Simulation summary

According to PBEsol, Yb2GdIn3 (P-3m1) has a magnetic moment per atom of 1.21 μB per atom.

According to PBEsol, the (101̄0) Pd₂Ag₇ surface (P3̄1m) (t_film = 8.5 Å) (remark: doubtful) has a mean density of states in a window of roughly ±0.2 eV centred on E_F of 0.413 states/eV per atom.

According to r2SCAN, substitutional Ta on the La site (Ta_La) (site 1 of 2) in cubic La₂O₃ (sublattice concentration 1/16) has a net spin magnetization integrated over the cell of 1.926 μB and a maximum site-projected spin moment of 0.041 μB.

At the r2SCAN level, Pb₆S₂Te₃Se (C2) shows an atomic volume of 31.2 Å³/atom.

At the LDA (VWN) level, 1T-TiSSe (P3m1) shows an average Fermi velocity of 3.256 10⁵ m/s.

At the PBEsol level, Sr₆SnGeO₂ (Imm2) shows a mean interatomic distance between tin and its 12 nearest neighbouring atoms of 3.582 Å.

At the r2SCAN level, Ir (P6₃/mmc) shows a mean density of states in a window of roughly ±0.2 eV centred on E_F of 0.968 states/eV per atom and an average Fermi velocity of 5.908 10⁵ m/s.

According to HSE06, substitutional Zn on the Pt site (Zn_Pt) in Mg₆Rh₂Pt (P3̄m1) (sublattice concentration 1/4) has an energy of substitution of 2.33 eV.

At the HSE06 level, NiSn₂ (Fm3̄m) shows a computed E_gap of 0.00 eV.

According to HSE06, the (010) CuBiO₂ surface (C2/m) (t_film = 7.2 Å) has an IP of 5.33 eV.

At the PBEsol level, the (001) Ca₂GeS₄ surface (Fddd) (t_film = 11.3 Å) shows an IP of 6.10 eV.

At the MACE-MPA-0 (machine-learned potential) level, the (100) surface of SrScPd2Al (I-4m2) (4.3 Å film) shows an E_surf of 0.88 J m-2.

At the r2SCAN level, the (100) HfNb₂N surface (P4/nmm) (t_film = 8.1 Å) shows an E_surf of 2.40 J m-2.

At the r2SCAN level, a neutral La-on-Rh antisite in LaRhAl5 (P4/mmm) (28-atom cell) (remark: doubtful: a label or description may not fit the structure that was computed) shows a mean density of states in a window of roughly ±0.4 eV centred on E_F of 0.425 states/eV per atom.

According to r2SCAN, substitutional Zn on the Cu site (Zn_Cu) in YCuF₆ (R3̄) (sublattice concentration 1/4) has an energy of substitution of -0.48 eV.

At the r2SCAN level, the (110) surface of Ta2MoPd (P4/mmm) (4.6 Å film) shows a workfunction of 4.36 eV.